DFT results

H at an interstitial site (H_i) in Ga3RbO5 in Pna2_1, #33 was studied in derived from HSE06, and from the study of a defect (r²SCAN, against HSE06's band edges), where its ΔEf(H⁺) for EF at the donor level of hydrogen equals 1.38 eV.

Within derived from HSE06, and from the study of a defect (r²SCAN, against HSE06's band edges), H at an interstitial site (H_i) in tetragonal lanthanum vanadate is found to have a ΔEf(H⁺) for EF at the donor level of hydrogen of 1.41 eV.

Within derived from HSE06, and from the study of a defect (r²SCAN, against HSE06's band edges), interstitial H in Ba2TiO4 in P21/c is found to have a ΔEf(H⁺) for EF at the donor level of hydrogen of 1.65 eV.

Within derived from HSE06, and from the study of a defect (r²SCAN, against HSE06's band edges, with one trapped carrier's self-interaction removed), and from the study of a defect (r²SCAN, against HSE06's band edges), H at an interstitial site (H_i) in barium dititanate in C2, #5 is found to have a ΔEf(H⁺) for EF at the donor level of hydrogen of 1.39 eV.